Calculations on a neutral Pt-on-B antisite defect in CaPt2B2C (I4/mmm, tetragonal) (cell size N_atoms = 30) with r2SCAN+SOC yield a mean density of states in a window of roughly ±0.4 eV centred on E_F of 0.239 states/eV per atom.
With PBEsol, we obtain for a (010)-oriented La5YAs6 surface (C2/m, monoclinic) (6.4-Å-thick slab) a calculated E_gap of 0.00 eV.
With HSE06, we obtain for BaSrIrAl (Cm, monoclinic) a mean density of states in a window of roughly ±0.4 eV centred on E_F of 0.645 states/eV per atom.
Calculations on a neutral Ni-on-Ag antisite in Ni2AgAl3 (P3m1) (24-atom cell, from the pure elements) with LDA (remark: doubtful: it includes the strain energy of another functional's geometry) yield a ΔE_f of 0.11 eV.
With PBEsol, we obtain for a (11-20)-oriented Sc3O surface (P6322, hexagonal) (13.9-Å-thick slab) a workfunction of 3.00 eV.
Calculations on a (100)-cut slab of LaRhSb2 (thickness: approx. 13 Å, indexing: ordered cell, substitution: Lu for outermost La) with PBEsol yield a mean density of states in a window of roughly ±0.2 eV centred on E_F of 0.680 states/eV per atom.
With PBEsol, we obtain for a (100)-oriented Cs2Rb2OAt2 surface (I4/mmm, tetragonal) (5.7-Å-thick slab) a surface formation energy of 0.14 J m⁻².
With PBEsol, we obtain for Hf6ZnGa2 (P-62m, hexagonal) a mean density of states in a window of roughly ±0.4 eV centred on E_F of 0.923 states/eV per atom.
Calculations on Cu2AlTeSe2 (Cm, monoclinic) with LDA yield a mean density of states in a window of roughly ±0.4 eV centred on E_F of 0.535 states/eV per atom.
With r2SCAN, we obtain for Ti4Rh5Al (P4/mmm, tetragonal) a heat of formation of -0.88 eV/atom.
With HSE06, we obtain for the (100) surface of Ag2GaAl6 (C2/m) (16.9 Å film) a workfunction of 4.08 eV.
Calculations on a (0001)-oriented surface of tricopper germanide (Cu3Ge) (P63/mmc, hexagonal) (12.5-Å-thick slab) with r2SCAN+rVV10 yield a mean density of states in a window of roughly ±0.2 eV centred on E_F of 0.285 states/eV per atom.
Calculations on Co3Pd (Pm-3m) with PBEsol yield a magnetization M of 1.38 μ_B/atom.
With MACE-MPA-0 (machine-learned potential), we obtain for a neutral O vacancy (site 4 of 5) in Cs2Al2P2O9 (P-1) (45-atom cell, from the pure elements) a ΔE_f of 4.29 eV.
Calculations on a substitutional Ru impurity at the Ti site in L12 titanium trialuminide (doped with 11.1% ruthenium) with HSE06 yield a mean density of states in a window of roughly ±0.4 eV centred on E_F of 0.400 states/eV per atom.
Calculations on a neutral Rh vacancy in Mg3TiRh4 (P4/mmm) (32-atom cell) with HSE06 yield a mean density of states in a window of roughly ±0.4 eV centred on E_F of 0.296 states/eV per atom.